First-principles data

1. Fe<sub>3</sub>NiO<sub>6</sub> in P2<sub>1</sub>: r²SCAN+U volume per atom 10.0 Å³ per atom
2. Ga<sub>2</sub>MoB in Cmmm: DFT (r2SCAN) volume per atom 13.7 Å³ per atom